Simulation summary

At the HSE level, Mn on the Cu site (Mn(Cu)) (4-fold site) in mcbirneyite (Cu3V2O8) (1 in 6) (remark: doubtful: it includes the strain energy of another functional's geometry) shows a substitution energy of -1.59 eV.
According to AM05, Cd on the Mg site (CdMg) in tetragonal MgTiZn6 in P4/mmm (1 in 4) (remark: doubtful: it includes the strain energy of another functional's geometry) has a substitution energy of 0.47 eV.
According to PET-OMat-S (machine-learned potential), Sb substituting for Te (site 3 of 4) in NbMo2Se2Te4 in P3m1 (1 in 16) (remark: doubtful: it includes the strain energy of another functional's geometry) has a substitution energy of 0.94 eV.
According to PET-OMat-S (machine-learned potential), Mn on the Mg site (MnMg) (next to 4 Ir, 4 Li and 6 Mg) in cubic Li2MgIr in P-43m (1 in 8) has a substitution energy of 0.27 eV.